Calculated properties

DFT-HSE06 run on CuGaO2 (copper(I) gallium oxide) (I-42d) (remark: doubtful: it includes the strain energy of another functional's geometry) finished: formation energy from the elements = -1.29 eV atom⁻¹
r2SCAN-L run on Ca2PtAu3 intermetallic (R-3m) finished: formation energy from the elements = -0.69 eV atom⁻¹